monoclinic Ca$_4$Rh$_2$Zn$_3$(100) (space group C2/m), 14.5-Å-thick slab; r2SCAN meta-GGA; average distance from each atom to its closest neighbor 2.688 Å; film thickness t from the outermost nuclear positions 13.71 Å; shortest nearest-neighbor distance 2.546 Å